| formula | space group | case | theory | ionization potential [eV] |
|---|---|---|---|---|
| LaY3O6(0 0 1) surface | C2 | outermost layer Y, subsurface O, from the bulk band edges | HSE06 hybrid DFT | 5.2 |
| MgZnZrO4(0 0 1) surface | Imma | outermost layer Zr2O4, subsurface Zn, from the bulk band edges | HSE06 hybrid DFT | 6.8 |
| SrCu2(SeO3)2Cl2(1 0 0) surface | P2_1 | outermost layer O, subsurface SrSeCl, from the bulk band edges | HSE06 hybrid DFT | 8.1 |
| RuSbAs(0 1 0) surface | Pmn2_1 | outermost layer Sb, subsurface Ru, from the bulk band edges | r2SCAN meta-GGA | 5.0 |
| BiTaO4 | Pnc2 | (100) surface, ending in half a plane of Bi over O, from the bulk band edges | HSE06 hybrid DFT | 5.7 |
| Li7NbO6(11-23) surface | R3 | outermost layer Li, subsurface Li and Li, from the bulk band edges | r2SCAN meta-GGA | 4.9 |
| Lu3CuO6(1 -1 0) surface | P-1 | outermost layer O, subsurface O and O, from the bulk band edges | r2SCAN meta-GGA | 6.2 |
| Sr2Cu2ZnO2S2 | I4/mmm | (103) surface, ending in Sr over Cu, from the bulk band edges | HSE06 hybrid DFT | 3.6 |
| MgCdS2(1 0 0) surface | P-4m2 | outermost layer MgCdS2, subsurface MgCdS2, from the bulk band edges | HSE06 hybrid DFT | 6.8 |
| SrMnF6 | R-3 | (0001) surface, ending in half a plane of Sr over 3 F, from the bulk band edges | r²SCAN+U | 9.0 |
| SrO2(1 0 0) surface | Pnma | outermost layer SrO2, subsurface SrO2, from the bulk band edges | HSE06 hybrid DFT | 4.8 |
| RbNiBr3(10-10) surface | P6_3/mmc | outermost layer RbBr, subsurface 2 Br, from the bulk band edges | HSE06 hybrid DFT | 6.3 |
| alpha-AgSbS2(1 0 2) surface | C2/c | outermost layer S, subsurface S and Ag2Sb2, from the bulk band edges | r2SCAN meta-GGA | 5.7 |
| Sr5(PO4)3F | P63/m | (0001) surface, ending in half a plane of Sr over 3 O, from the bulk band edges | HSE06 hybrid DFT | 6.5 |
| Sr3LaRhO6(10-11) surface | R-3c | outermost layer half a layer of Rh, subsurface O, from the bulk band edges | r2SCAN meta-GGA | 4.0 |
| C16H26Cu2N4O12(0 1 0) surface | P-1 | outermost layer H (out of H2O), subsurface 2 H (out of 6 H), C, H (out of H2O), H, C, H (out of HO), C and CO2, from the bulk band edges | HSE06 hybrid DFT | 6.3 |